Computed values

Compound & System & Functional & Remark & ¹⁷O C_Q [MHz] \\
\hline
low-density a-InGaZnO4 (ρ = 5.24 g/cm³) & O atom (bonded to 1 In, 1 Ga and 1 Zn; 3.12 Å from the defect) at an O vacancy holding one H (charge -1; as H on metal; the missing O was bonded to 1 In and 2 Zn; nearest metals In at 1.7 Å, Zn at 1.8 Å, Zn at 1.9 Å, Zn at 2.5 Å and Zn at 3.2 Å) & LAK on r²SCAN geometries & such values missed their lab check; a learned potential made the glass; metals trap two of the electrons, and in HSE06 such forms are almost never as stable as charge +1 & 4.37 \\